Calculated properties

At the DFT-PBEsol level, a (110) film of Pt3Cu (about 10 Å thick ({100} on the underlying cubic axes), with Ti for the outermost Pt) shows a mean distance to the closest neighbouring atom of 2.564 Å, a thickness between the outermost atoms of 7.802 Å and a d_NN between a substituted site and the rest of the film of 2.551 Å.